| formula | system | method | remark | core-level Ti 2p3/2 binding-energy shift (relative to the substrate's own line) [eV] |
|---|---|---|---|---|
| anatase TiO₂(001) hydroxylated to 4.7 terminal OH groups/nm² | Ti atom (in Cl2HOTi; bonded to O and 2 Cl, and to 2 O of the surface) of the adsorbed product of the step O-TiCl3* + H2O → O-TiCl2(OH)* + HCl (earlier: TiCl4 binds at O-H and loses Cl as HCl), areal coverage of 0.78 per square nanometer | HSE06 ΔSCF on r2SCAN+rVV10 geometries | its lab check passed, but had no case like this; the real surface's full reconstruction is left out; the product may have lower forms; less sure for a transition metal in a compound | -0.36 |
| clean TiN(100) slab | surface Ti atom (bonded to 5 N, and to C of the adsorbate; 0.1 Å above the adsorbate-free surface's top heavy atom; one of 2 alike) beside the adsorbed product of the step AlMe2* → AlMe* + Me* (earlier: AlMe3 monomer dissociates at its bond to Me), areal coverage of 0.86 per square nanometer | RPBE ΔSCF on r2SCAN+rVV10 geometries | its lab check passed, but had no case like this; the program warned about the relaxation's electronic state; the product may have lower forms | 0.30 |
| bare C54-TiSi2(001) | Ti atom (in C9H24N3Ti; bonded to 3 N, and to 2 Si and Ti of the surface) of reacted Ti(NEtMe)4 (split into C9H24N3Ti (on Si and Ti) and C3H8N (on Ti)), coverage 0.64 per nm² | PBEsol ΔSCF on r2SCAN+rVV10 geometries | its lab check passed, but had no case like this; the thin slab distorts; the surface is metastable, as it has a lower form; other products may be lower; less sure for a transition metal in a compound | 1.32 |